According to HSE06, V_Cu[0] (11-fold site) in TiCu2Al3 in Pm (24-atom supercell) has a density of states within about 0.4 eV of the Fermi level of 0.330 states/eV per atom.

According to r2SCAN+SOC, S_Te in Sc2TeSe in P63/mmc (site fraction 1/8) has a density of states within about 0.4 eV of the Fermi level of 0.484 states/eV per atom.

At the PBEsol level, ScRu2P2 in I4/mmm shows a density of states within about 0.4 eV of the Fermi level of 0.390 states/eV per atom.

At the PBEsol level, a neutral Ir interstitial in Ba2Rh3IrSn4 in P-4m2 (30-atom cell) shows a density of states within about 0.4 eV of the Fermi level of 0.587 states/eV per atom.

According to HSE06, SrIn5 in F-43m has a density of states within about 0.4 eV of the Fermi level of 0.487 states/eV per atom.

At the r2SCAN-L level, Au substituting for Cu in Li2CuRhO4 in P2/m (1 in 4) shows a density of states within about 0.4 eV of the Fermi level of 0.364 states/eV per atom, a spin polarisation near the Fermi level of -19.38 %, a net spin moment of the cell of 4.117 μB and a largest spin moment on one atom of 0.526 μB.

According to HSE06, V_Hf[0] (site 2 of 3) in Hf6C5 in R-3m (33-atom supercell) has a density of states within about 0.4 eV of the Fermi level of 0.260 states/eV per atom.

According to r2SCAN, C_B in neptunium dodecaboride in Fm-3m (8.33% C substitution) has a density of states within about 0.4 eV of the Fermi level of 0.286 states/eV per atom, a spin polarisation near the Fermi level of 44.72 %, a net spin moment of the cell of 3.767 μB and a largest spin moment on one atom of 3.053 μB.

At the r2SCAN level, PdPt2Si2 in P4/mbm shows a density of states within about 0.4 eV of the Fermi level of 0.151 states/eV per atom, a shear modulus (Hill average) of 42.28 GPa, a Young's modulus (Hill average) of 118.8 GPa, an elastic constant C11 of 261.6 GPa, an elastic constant C12 of 184.4 GPa and an elastic constant C13 of 189.0 GPa.

At the HSE06 level, Zr_Ti (8-fold site) in Ti5Si3O in P63/mcm (3.33% Zr substitution) shows a density of states within about 0.4 eV of the Fermi level of 0.367 states/eV per atom.

According to HSE06, Ti_Sc (13-fold site) in Sc3Ge2 in R-3 (site fraction 1/18) has a density of states within about 0.4 eV of the Fermi level of 0.482 states/eV per atom.

At the r2SCAN level, V_Co[0] (site 3 of 4) in Mn4Co8GaSi3 in R-3m (48-atom supercell) shows a density of states within about 0.4 eV of the Fermi level of 0.421 states/eV per atom, a spin polarisation near the Fermi level of 41.46 %, a net spin moment of the cell of 58.1 μB and a largest spin moment on one atom of 3.301 μB.

According to PBEsol, Co substituting for Pd (next to 4 Cr and 8 Pd) in CrPd6Ga in P4/mmm (1 in 24) has a density of states within about 0.4 eV of the Fermi level of 0.951 states/eV per atom, a spin polarisation near the Fermi level of 32.64 %, a net spin moment of the cell of 11.83 μB and a largest spin moment on one atom of 2.469 μB.

At the r2SCAN level, Sn_Si[0] (site 2 of 2) in SnSi2Ge3 in P21 (24-atom supercell) shows a density of states within about 0.4 eV of the Fermi level of 0.070 states/eV per atom.

According to HSE06, Ta_Hf (12-fold site) in Hf6VAs2 in P31m (site fraction 1/18) has a density of states within about 0.4 eV of the Fermi level of 0.518 states/eV per atom.

According to PBEsol, Ti_Ta[0] in Ti5TaIr2 in P-4m2 (32-atom supercell) has a density of states within about 0.4 eV of the Fermi level of 1.193 states/eV per atom.

At the vdW-DF-cx level, Vac_F[0] in K2VFCl4 in P4/mmm (32-atom supercell) shows a density of states within about 0.4 eV of the Fermi level of 0.373 states/eV per atom, a spin polarisation near the Fermi level of 100 %, a net spin moment of the cell of 9 μB and a largest spin moment on one atom of 2.197 μB.

At the GFN1-xTB (tight binding) level, a neutral Ge vacancy (site 8 of 10) in Ge10SiC in Cm (36-atom cell) shows a density of states within about 0.4 eV of the Fermi level of 0.217 states/eV per atom.

According to PBEsol, Ti2MnFePt2Ga2 in P-4m2 has a density of states within about 0.4 eV of the Fermi level of 0.437 states/eV per atom, a spin polarisation near the Fermi level of 18.88 % and a largest spin moment on one atom of 1.362 μB.

According to HISS, HfZrV4 in F-43m has a density of states within about 0.4 eV of the Fermi level of 1.539 states/eV per atom.

At the rVV10 level, Co3NiSe8 in C2/m shows a density of states within about 0.4 eV of the Fermi level of 0.680 states/eV per atom.

At the r2SCAN level, Mo_V[0] (next to 4 Mo, 4 Pd and 6 V) in V3Mo2Pd in P4/mmm (24-atom supercell) shows a density of states within about 0.4 eV of the Fermi level of 0.902 states/eV per atom.

According to r2SCAN, a neutral Sn vacancy (4-fold site) in Sr2Rh4AgSn3 in P-4m2 (30-atom cell) has a density of states within about 0.4 eV of the Fermi level of 0.415 states/eV per atom.

According to r2SCAN, Se_S (4-fold site) in Ta9Ni2S6 in P-62m (16.7% Se substitution) has a density of states within about 0.4 eV of the Fermi level of 0.451 states/eV per atom.

According to r2SCAN+SOC, a neutral Te vacancy in Ba4BiTeO in Cmcm (28-atom cell) has a density of states within about 0.4 eV of the Fermi level of 0.696 states/eV per atom.

According to r2SCAN+rVV10, W_i[0] in W2TiMoSe8 in Pmm2 (24-atom supercell) (remark: doubtful: the cells may differ in a second way, such as a distortion that only some of them made, so their differences needn't come from the stated change) has a density of states within about 0.4 eV of the Fermi level of 0.354 states/eV per atom.

According to r2SCAN, H_i[0] in Ti7Co3 in P63mc (40-atom supercell) has a density of states within about 0.4 eV of the Fermi level of 1.128 states/eV per atom.

At the r2SCAN level, Au_Pd (next to 4 La and 8 Pd) in LaPd6Bi in P4/mmm (site fraction 1/24) shows a density of states within about 0.4 eV of the Fermi level of 0.352 states/eV per atom.

According to PBEsol, Ta_i[0] in TaAl in P63/mmc (36-atom supercell) has a density of states within about 0.4 eV of the Fermi level of 0.492 states/eV per atom.

According to PBEsol, Ba_La (14-fold site) in La5AgPb3 in P63/mcm (site fraction 1/20) has a density of states within about 0.4 eV of the Fermi level of 0.999 states/eV per atom.

At the PBEsol level, Ta_Y in YRuSn3 in I4mm (site fraction 1/5) shows a density of states within about 0.4 eV of the Fermi level of 0.488 states/eV per atom.

According to r2SCAN, Nb2Te in C2/m has a density of states within about 0.4 eV of the Fermi level of 0.581 states/eV per atom.